Task: estimate the MACE-MPA-0+D3(BJ) (machine-learned potential) result for a neutral barium vacancy in Ba2ScTaO6 (#123) (30-atom cell, from the pure elements).
Answer: E_f 8.01 eV

Q: What does PBEsol give for the (11-20) facet of hexagonal La2O2S (6.0 Å film)?
A: The ionisation energy is 4.03 eV.

Q: What does LDA give for a 2D slab of ordered WSe1.75S0.25 (#160) (1 layer)?
A: The directionally averaged hole effective mass (harmonic mean) is 0.459 m₀.

Q: What does optB88-vdW give for neutral zirconium on the strontium site in Sr2ZrSnO6 (#87) (30-atom cell, from the pure elements) (remark: doubtful: it includes the strain energy of another functional's geometry)?
A: The E_f is 4.46 eV.

Q: What does SCAN give for silver at the platinum position in PtNiSi2 (#99) (1 in 8)?
A: The average DOS within approximately ±0.4 eV of the Fermi level is 0.310 states/eV per atom.

Task: estimate the PBE result for the (11-20) facet of ZrNbCN (#156) (4.7 Å film).
Answer: work function φ 3.01 eV

Task: estimate the PBE result for the (10-10) surface of RuAl2 (P-3m1) (9.9 Å film) (remark: doubtful: it includes the strain energy of another functional's geometry).
Answer: surface energy 1.58 J m⁻²

Task: estimate the rev-vdW-DF2 result for TiSi (#65).
Answer: average DOS within approximately ±0.4 eV of the Fermi level 0.612 states/eV per atom

Task: estimate the SCAN result for the (11-20) facet of Mg2AsCl (#160) (8.7 Å film) (remark: doubtful: it includes the strain energy of another functional's geometry).
Answer: surface energy 0.37 J m⁻²

Task: estimate the SevenNet-l3i5 (machine-learned potential) result for Ga4GeS8 (#12).
Answer: mean atomic volume 23.5 Å³ per atom

Task: estimate the HSE06@PBE result for the (11-20) facet of InAlO3 (#160) (9.7 Å film).
Answer: computed energy band gap 2.94 eV

Task: estimate the PBEsol result for the (101) surface of Ba2Mg (I4/mcm) (5.6 Å film).
Answer: average DOS within approximately ±0.2 eV of the Fermi level 1.751 states/eV per atom

In the lab, bulk TiO2 (rutile, P42/mnm) shows a smallest direct gap of 3.2 eV.
Q: What does HSEsol give for the (100) surface of rutile TiO2 (P42/mnm) (9.2 Å film)?
A: The computed smallest direct gap is 3.983 eV.

Q: What does LDA give for a neutral germanium vacancy (site 3 of 3) in Ge3BrI5 (#156) (36-atom cell) (remark: doubtful: the moment doesn't fit the electron count, so bands are partly filled on this k-mesh)?
A: The total spin magnetic moment of the cell is 1.083 Bohr magnetons and the maximum site-projected spin moment is 0.130 Bohr magnetons.

Task: estimate the SevenNet-0 (machine-learned potential) result for Pb2GeSi3C3Sn3 (#8).
Answer: formation energy per atom 0.53 eV/atom

Q: What does PBEsol give for a (001) slab of RhCo2 (about 12 Å thick ({110} on the underlying cubic axes), with Fe for the outermost Co)?
A: The net magnetic moment μ is 1.58 μ_B/atom.

Q: What does r2SCAN+rVV10 give for W2Ag (Fmmm)?
A: The computed energy band gap is 0.00 eV.

Q: What does LDA give for a sheet of alpha-SnO (P4/nmm) (5 layers)?
A: The cleaving energy is 0.56 J m⁻².

Q: What does PBEsol give for neutral potassium on the rubidium site in RbKSn2O3 (#166) (under +1% of biaxial strain in the (0001) plane (on the ordered crystal's own axes), 28-atom cell, from the pure elements)?
A: The E_f is -0.03 eV.

Task: estimate the PET-OMAD-S (machine-learned potential) result for the (100) facet of AgCuAs2S2 (#31) (7.8 Å film).
Answer: surface energy 0.38 J m⁻²

Task: estimate the PBE result for Ga substituting for Si in orthorhombic ZnSiN2 (Pna21) (25% Ga).
Answer: a-axis lattice constant 5.365 angstrom, length of lattice vector b 6.356 angstrom, lattice parameter c 5.134 angstrom, average distance from the dopant site to its 4 nearest neighbors 1.940 angstrom and volume change per atom 3.546 %

Q: What does LDA give for a 2D slab of BN (#187) (1 layer)?
A: The cleaving energy is 0.16 J m⁻².

Measurements on VMn2Al (Fm-3m) find an ordered moment of 1.5 μB (L21, for Mn, 298 K, neutron powder diffraction).
Task: estimate the PBEsol result for Heusler VMn2Al (remark: doubtful).
Answer: average DOS within approximately ±0.4 eV of the Fermi level 0.695 states/eV per atom, spin polarization P close to the Fermi level -75.69 % and maximum site-projected spin moment 1.329 Bohr magnetons

Measurements on Rb2WCl6 (Fm-3m) find a formation enthalpy of -1429 kJ/mol (single crystal, 298 K).
Q: What does MS2 give for K2PtCl6-type Rb2WCl6 (remark: doubtful: it includes the strain energy of another functional's geometry)?
A: The formation energy per atom is -1.43 eV/atom.

Q: What does r²SCAN give for a neutral Ti vacancy in Ti2CoNiSi8 (Cmmm) (24-atom cell)?
A: The average DOS within approximately ±0.4 eV of the Fermi level is 0.344 states/eV per atom.

Task: estimate the PBE result for a neutral aluminum vacancy in LiYAlSi2 (#44) (35-atom cell, from the pure elements).
Answer: E_f 1.13 eV

Q: What does LDA give for B2 TiRu?
A: The average DOS within approximately ±0.4 eV of the Fermi level is 0.311 states/eV per atom.

Q: What does PBEsol give for the (100) surface of HfNi2Si2 (I4/mmm) (7.5 Å film)?
A: The work function φ is 4.54 eV.

Task: estimate the PBE result for the (010) facet of ordered NiGe0.5Si0.5 (#31) (16.0 Å film).
Answer: surface energy 1.64 J m⁻²

Experimentally, SiO2 (phase not stated) has a mean surface energy of 0.307 J/m² (silica).
Q: What does SCAN give for the (110) surface of SiO2 (C2221) (13.2 Å film) (remark: doubtful: it includes the strain energy of another functional's geometry)?
A: The surface energy is 2.00 J m⁻².

Q: What does PBEsol give for TaNbS2Se2 (#8) (remark: doubtful: it includes the strain energy of another functional's geometry)?
A: The formation energy per atom is -1.00 eV/atom.

Q: What does PBEsol give for the (110) surface of VFe (Pm-3m) (4.0 Å film)?
A: The surface energy is 2.60 J m⁻².